With ωB97M-V//r2SCAN+rVV10, we obtain for SiMe4 adsorbed on Si(100)-(2×1), with one OH and one H on each dimer, and every OH on the same side of the row (coverage 0.85 per nm², intact) (remark: not checked against measurements) an adsorption energy (negative if bound) of -0.43 eV.

With rev-vdW-DF2//r2SCAN+rVV10, we obtain for HCOOH adsorption on chlorinated rutile-phase TiO2(110) (2.6 Cl_t and 2.6 Cl_br per nm²) (molecular adsorbate, areal density 0.87 nm⁻²) (remark: not checked against measurements; depends on the slab's thickness) an adsorption energy (negative if bound) of -1.28 eV.

With rev-vdW-DF2, we obtain for atomic H adsorbed on Ir(111), with a quarter layer of O in fcc hollows (2×2) (surface concentration 0.98E14 cm-2) (remark: not checked against measurements) an adsorption energy (negative if bound) of -2.92 eV and an adsorption energy (against half a free H2 molecule) of -0.49 eV.

Calculations on Ni(MeCp)2 adsorbed on hydroxylated α-Al2O3(0001), with 15.3 bridging OH per nm² (coverage 0.73 per nm², intact) with HSE06-D3//r2SCAN+rVV10 (remark: not checked against measurements) yield an adsorption energy (negative if bound) of -0.90 eV.

With r2SCAN+rVV10, we obtain for OH on clean GaAs(110) (molecular adsorbate, areal density 0.74 nm⁻²) (remark: this method missed its lab check) an adsorption energy (negative if bound) of -2.63 eV.

With RPBE-D3//r2SCAN+rVV10, we obtain for α-cristobalite SiO2(101) with 4.9 Si-CH3 per nm² and adsorbed PH3 (molecular adsorbate, areal density 0.61 nm⁻²) (remark: not checked against measurements) an adsorption energy (negative if bound) of -0.21 eV.

With ωB97M-V//r2SCAN+rVV10, we obtain for the SiH4/β-Si3N4(0001) adsorption system with site densities of 6.0 per nm² for OH and 6.0 per nm² for NH (molecular adsorbate, areal density 0.67 nm⁻²) (remark: not checked against measurements; the surface is metastable, as it has a lower form) an adsorption energy (negative if bound) of -0.32 eV.

With HSE06-D3//r2SCAN+rVV10, we obtain for H2S adsorbed on hydroxylated MgO(111), with 13.1 bridging OH per nm² (coverage 1.09 per nm², intact) (remark: not checked against measurements) an adsorption energy (negative if bound) of -0.41 eV.

Calculations on CH3C(CH2)NH2 on the Ni/Si-terminated (111) surface of NiSi with rev-vdW-DF2 (remark: this method missed its lab check) yield an adsorption energy (negative if bound) of -2.31 eV and a formation energy (against CH4(g), NH3(g) and H2(g)) of 0.93 eV.

With RPBE//rev-vdW-DF2, we obtain for Al(EtCp) adsorbed on Al/Ir-terminated IrAl(110) (remark: the same calculation in rev-vdW-DF2 missed its lab check) an adsorption energy (negative if bound) of -2.62 eV and a formation energy (against Al(s), CH4(g) and H2(g)) of 6.09 eV.

Calculations on TiCl4 adsorbed on bare zinc-blende ZnS(110) (coverage 0.82 per nm², intact) with ωB97M-V//r2SCAN+rVV10 (remark: the same calculation in r2SCAN+rVV10 missed its lab check) yield an adsorption energy (negative if bound) of -0.78 eV.

With r2SCAN+rVV10, we obtain for SiF2 over a complete fcc-hollow H adlayer on Ru(0001) (molecular adsorbate, areal density 0.99 nm⁻²) (remark: not checked against measurements; a bond of the surface opens) an adsorption energy (negative if bound) of -2.38 eV.

With RPBE//rev-vdW-DF2, we obtain for CH3NH2 adsorbed on Si-terminated hexagonal MoSi2(10-11) (remark: the same calculation in rev-vdW-DF2 missed its lab check) an adsorption energy (negative if bound) of -0.64 eV and a formation energy (against CH4(g), NH3(g) and H2(g)) of 0.52 eV.

Calculations on SiMe3(OMe) adsorbed on bare Cu(111) (molecular adsorbate, areal density 1.14 nm⁻²) with r2SCAN+rVV10 in VASP (remark: this method missed its lab check) yield an adsorption energy (negative if bound) of -0.70 eV.

With ωB97M-V//r2SCAN+rVV10, we obtain for HF on the fluorinated (0001) surface of wurtzite ZnO, bridging F density 5.6 nm⁻² (molecular adsorbate, areal density 0.92 nm⁻²) (remark: not checked against measurements; the slab has an unscreened polarization field; a bond of the surface opens) an adsorption energy (negative if bound) of -0.90 eV.

With ωB97M-V//r2SCAN+rVV10, we obtain for SiMe2(NMe2)2 adsorbed on fluorinated β-Ga2O3(010), with 2.9 terminal F and 8.7 bridging F per nm² (molecular adsorbate, areal density 0.73 nm⁻²) (remark: not checked against measurements; the surface is metastable, as it has a lower form) an adsorption energy (negative if bound) of -2.52 eV.